Computed values

Formula & Symmetry & Case & Functional & Ionization potential [eV] \\
\hline
LaInOSe2 & P4/nmm & (100) surface, 8.2 Å film & HSE06 & 5.22 \\
ordered In$_{0.5}$Ga$_{0.5}$As & - & film, in (110) orientation,, thickness ≈ 8 Å, Sb substituted for the outermost As & PBEsol & 4.44 \\
Pb2SeO4F2 & C2/c & (110) surface, 8.7 Å film & PBEsol & 5.98 \\
Ga$_{2}$MgGeO$_{6}$ & C2/c, #15 & (110) facet, 12.9 Å thick film & HSE06 & 8.48 \\
SnPb$_{2}$S$_{3}$ & Immm, #71 & (001) facet, 12.4 Å thick film & TASK & 3.76 \\
BiMgRb & P4/nmm, #129 & (100) facet, 12.4 Å thick film & HSE06 & 3.59 \\
LaCN$_{2}$F & - & film, in (110) orientation,, ~13 Å thick, indexed on the ordered crystal's axes, outermost F replaced by Cl & vdW-DF3-opt2 & 6.41 \\
TlMgCsCl$_{6}$ & P312, #149 & (11$\bar{2}$0) facet, 6.6 Å thick film & PBEsol & 7.15 \\